According to DFT-PBEsol, orthorhombic Ti₂CoRuPt₂Al₂ (C222) has an electronic density of states near the Fermi level (within about 0.4 eV) of 0.503 states/eV per atom, a near-E_F spin polarization of 12.11 %, a Hill shear modulus of 75.93 GPa, a Hill Young's modulus E_H of 203.4 GPa, a maximum phonon frequency at Γ (simulation cell) of 383.8 cm-1 and a largest single-site spin moment (m_max) of 0.636 μB. At the RPA@r²SCAN level, hexagonal Ta₂WReP₄ (P6̄m2) shows a formation energy from the elements of -0.6 eV per atom. According to DFT-PBEsol, SrRhSi (P4/nmm) (on the lattice of SrCoSi) has a lowest optical-branch frequency at the BZ center (negative for an imaginary mode) of 98.84 cm-1. According to MACE-MPA-0 (machine-learned potential), monoclinic AgZnGaSe₃ (Cm) has a B_0 of 50 GPa. According to DFT-r2SCAN, monoclinic Sb₂SO₆ (C2/c) (under biaxial strain of -2.25% in the (010) plane) has a length of lattice vector a of 12.96 Å, a density of 4.910 g/cm³, a ⟨d_NN⟩ of 1.702 Å, a distance from antimony to the closest atom in its first coordination shell of 1.980 Å, a longest Sb–neighbour distance in the first coordination sphere of 2.169 Å and a strain along the (010) plane normal of 2.494 %. Experiment gives unstrained Sb2SO6 (phase not stated) a density of 4.89 g/cm³ (298 K). According to DFT-PBEsol, rhombohedral ordered Sn₀.₇₅Ge₀.₂₅O (R3) has a maximum phonon frequency at Γ (simulation cell) of 475.7 cm-1 and a ΔE_mix vs. P213 SnO and P213 GeO of -4.186 meV atom⁻¹. At the MACE-MPA-0 (machine-learned potential) level, orthorhombic Y₂Au₂Ga (Cmmm) shows a formation energy from the elements of -0.8 eV per atom. According to BEEF-vdW, RuPdInGa (Pmmm) has an average volume per atom of 16 Å3/atom. At the HSEsol level, Nb3Fe2Pd (P4/mmm) shows a magnetic moment of 0.7 μB/atom. At the HSE12s level, monoclinic SrTiNb₂O₈ (C2/m) shows a Debye temperature from elastic constants of 379.6 K. At the DFT-PBEsol level, Pb2Ge3 (C2/m) shows a formation energy from the elements of 0.2 eV per atom. At the r²SCAN+D3(BJ) level, B3 BeS (-1% uniaxial deformation along [110]) shows an average volume per atom of 14 Å3/atom. At the PET-OMat-S (machine-learned potential) level, Tl2HSBr (P4mm) (on the lattice of Tl2HSI) shows a lowest optical-branch frequency at the BZ center (negative for an imaginary mode) of 15.62 cm-1. According to revTPSS, tetragonal FeCo₂AlC (P4/mmm) has a magnetic moment of 0.3 μB/atom. At the vdW-DF-C09 level, trigonal RbLiCdF₆ (P312) shows an electronic density of states near the Fermi level (within about 0.2 eV) of 1.140 states/eV per atom, a Hill shear modulus of 6.31 GPa, a Hill Young's modulus E_H of 17.67 GPa, a C11 of 37.64 GPa, a C12 of 30.25 GPa and a C13 of 23.68 GPa. According to DFT-PBEsol, monoclinic Cs₂Li₂ThO₄ (C2/m) (fixed Rb₂Li₂ThO₄ cell) has an ε(0) of 12. According to DFT-PBEsol, ZrTi3N2 (Imma) (at 2 GPa) has a lowest optical-branch frequency at the BZ center (negative for an imaginary mode) of 68.22 cm-1. At the DFT-r2SCAN level, monoclinic InAl₂GaN₂Sb₂ (Pm) shows an average volume per atom of 20 Å3/atom. According to DD-RSH-CAM, rhombohedral ZnGaAsS (R3m) has a theoretical energy gap of 2.1 eV. According to DFT-PBEsol, orthorhombic Ga₃NP₂ (Imm2) (under biaxial strain of +1.6% in the (001) plane) has an average volume per atom of 17 Å3/atom. According to DFT-PBEsol, orthorhombic Hf₂ZrTiN₄ (Pmmm) has a lowest optical-branch frequency at the BZ center (negative for an imaginary mode) of 119.0 cm-1. At the DFT-r2SCAN level, monoclinic Mg₄TaNbN₆ (Cm) (under biaxial strain of +2.4% in the (100) plane, other dimensions fixed) shows an ε(0) of 10. According to HSE06+D3(BJ), monoclinic AsPTe₃ (Cm) has a formation energy from the elements of 0.1 eV per atom. According to DFT-r2SCAN, rhombohedral Ti₂Ru₃P₂ (R3m) has an average volume per atom of 14 Å3/atom.